First-principles data

Mo on the Ni site at the (101) twin boundary in MnP-type NiSi, boundary loaded with 0.99 solute atoms per nm² by DFT (r2SCAN) (remark: a lower structure may exist; the functionals differ on the solute's moment) → Mo dopant magnetic moment 0.40 Bohr magnetons
molybdenum at the Σ5 [001](210) symmetrical tilt grain boundary in fcc copper, substitutional (Cu replaced), solute loading 3.5 atoms per nm² by DFT (LDA) (remark: the functionals differ on the solute's moment) → Mo dopant magnetic moment 0.00 Bohr magnetons